Simulation summary

tetragonal intermetallic Y₂Au₂Al in P4/mbm by r2SCAN meta-GGA → mean Bader charge (Y) 1.75 e, mean Bader charge (Au) -1.79 e, mean Bader charge (Al) 0.08 e
RhPd2Sb4 in C2/m by r2SCAN meta-GGA → mean Bader charge (Rh) -0.55 e, mean Bader charge (Pd) -0.47 e, mean Bader charge (Sb) 0.38 e
Pd5GaSe in P4/mmm by r2SCAN meta-GGA → mean Bader charge (Pd) -0.10 e, mean Bader charge (Ga) 0.72 e, mean Bader charge (Se) -0.23 e
rhombohedral intermetallic SmAu₃Al₇ in R3̄c by r2SCAN meta-GGA → mean Bader charge (Sm) 1.55 e, mean Bader charge (Au) -3.60 e, mean Bader charge (Al) 1.32 e
monoclinic CSeY₄ in P2/m by r2SCAN meta-GGA → mean Bader charge (Y) 1.10 e, mean Bader charge (C) -2.50 e, mean Bader charge (Se) -1.75 e
orthorhombic intermetallic Rh₅Ir in Cmmm by r2SCAN meta-GGA → mean Bader charge (Rh) 0.03 e, mean Bader charge (Ir) -0.15 e
Ti6CrGa2 in P-62m by r2SCAN meta-GGA → mean Bader charge (Ti) 0.90 e, mean Bader charge (Cr) -1.98 e, mean Bader charge (Ga) -1.69 e
Sc2MnRu3 in P63/mmc by r2SCAN meta-GGA → mean Bader charge (Sc) 1.55 e, mean Bader charge (Mn) 0.21 e, mean Bader charge (Ru) -1.11 e
orthorhombic intermetallic SrIrPdAl₅ in Imm2 by r2SCAN meta-GGA → mean Bader charge (Sr) 1.37 e, mean Bader charge (Ir) -4.59 e, mean Bader charge (Pd) -3.50 e, mean Bader charge (Al) 1.34 e
orthorhombic palladium telluride (PdTe₂) in Cmc2₁ by r²SCAN+rVV10 → mean Bader charge (Pd) -0.16 e, mean Bader charge (Te) 0.08 e
monoclinic radium telluride (RaTe₂) in C2/c by r²SCAN+rVV10 → mean Bader charge (Ra) 1.46 e, mean Bader charge (Te) -0.73 e
orthorhombic sodium magnesium cobalt fluoride (NaMgCo₂F₈) in Cmmm by r²SCAN+U → mean Bader charge (Na) 0.90 e, mean Bader charge (Mg) 1.80 e, mean Bader charge (Co) 1.80 e, mean Bader charge (F) -0.79 e